We ran r2SCAN on cubic Ru2TiGe in Fm-3m and found that its Debye sound velocity is 4.12 km/s, its maximum sound velocity over all directions is 6.75 km/s, its lowest elastic wave velocity along any direction is 3.60 km/s, its polycrystalline acoustic impedance is 64.5 MRayl and its κ_min (Cahill, 300 K) is 1.13 W m-1 K-1.
We ran r2SCAN+U on Pt2VO6 in C2/m and found that its Debye sound velocity is 2.95 km/s, its maximum sound velocity over all directions is 7.17 km/s, its lowest elastic wave velocity along any direction is 1.47 km/s, its polycrystalline acoustic impedance is 49.8 MRayl and its κ_min (Cahill, 300 K) is 1.07 W m-1 K-1.
When ZnInAl3As4Se in R3m is calculated with r2SCAN, the Debye sound velocity is 3.22 km/s, the maximum sound velocity over all directions is 5.55 km/s, the lowest elastic wave velocity along any direction is 2.38 km/s, the polycrystalline acoustic impedance is 23.0 MRayl and the κ_min (Cahill, 300 K) is 0.68 W m-1 K-1.
We ran r2SCAN+U on monoclinic Rb4Cu2HgO4 in C2/m and found that its Debye sound velocity is 1.67 km/s, its maximum sound velocity over all directions is 3.50 km/s, its lowest elastic wave velocity along any direction is 1.20 km/s, its polycrystalline acoustic impedance is 14.4 MRayl and its κ_min (Cahill, 300 K) is 0.40 W m-1 K-1.
When tetragonal PON in I41/a is calculated with r2SCAN, the Debye sound velocity is 3.87 km/s, the maximum sound velocity over all directions is 6.70 km/s, the lowest elastic wave velocity along any direction is 2.55 km/s, the polycrystalline acoustic impedance is 10.4 MRayl and the κ_min (Cahill, 300 K) is 0.97 W m-1 K-1.
When rock-salt CaO in Fm-3m is calculated with r2SCAN, the Debye sound velocity is 5.45 km/s, the maximum sound velocity over all directions is 8.29 km/s, the lowest elastic wave velocity along any direction is 4.85 km/s, the polycrystalline acoustic impedance is 27.7 MRayl and the κ_min (Cahill, 300 K) is 1.33 W m-1 K-1.
We ran r2SCAN on BeH2 in I-42d and found that its Debye sound velocity is 6.16 km/s, its maximum sound velocity over all directions is 9.05 km/s, its lowest elastic wave velocity along any direction is 5.22 km/s, its polycrystalline acoustic impedance is 6.4 MRayl and its κ_min (Cahill, 300 K) is 1.80 W m-1 K-1.
When rhombohedral ZnThN2 in R-3m is calculated with r2SCAN, the Debye sound velocity is 2.38 km/s, the maximum sound velocity over all directions is 6.07 km/s, the lowest elastic wave velocity along any direction is 1.28 km/s, the polycrystalline acoustic impedance is 36.8 MRayl and the κ_min (Cahill, 300 K) is 0.70 W m-1 K-1.
We ran r2SCAN+U on orthorhombic NaCuO2 in Pnnm and found that its Debye sound velocity is 3.09 km/s, its maximum sound velocity over all directions is 8.34 km/s, its lowest elastic wave velocity along any direction is 1.99 km/s, its polycrystalline acoustic impedance is 23.5 MRayl and its κ_min (Cahill, 300 K) is 1.09 W m-1 K-1.
We ran r2SCAN on α-AlF3 and found that its Debye sound velocity is 4.96 km/s, its maximum sound velocity over all directions is 8.11 km/s, its lowest elastic wave velocity along any direction is 3.82 km/s, its polycrystalline acoustic impedance is 21.3 MRayl and its κ_min (Cahill, 300 K) is 1.43 W m-1 K-1.
We ran r2SCAN on monoclinic Pt6AsS11 in P2/m and found that its Debye sound velocity is 1.92 km/s, its maximum sound velocity over all directions is 4.96 km/s, its lowest elastic wave velocity along any direction is 1.04 km/s, its polycrystalline acoustic impedance is 25.3 MRayl and its κ_min (Cahill, 300 K) is 0.53 W m-1 K-1.
When tetragonal Be2SnGeP4 in P-4m2 is calculated with r2SCAN, the Debye sound velocity is 4.47 km/s, the maximum sound velocity over all directions is 7.06 km/s, the lowest elastic wave velocity along any direction is 3.51 km/s, the polycrystalline acoustic impedance is 24.8 MRayl and the κ_min (Cahill, 300 K) is 1.00 W m-1 K-1.
We ran r2SCAN on trigonal AlSiCN in P3m1 and found that its Debye sound velocity is 7.67 km/s, its maximum sound velocity over all directions is 12.04 km/s, its lowest elastic wave velocity along any direction is 6.24 km/s, its polycrystalline acoustic impedance is 37.2 MRayl and its κ_min (Cahill, 300 K) is 1.69 W m-1 K-1.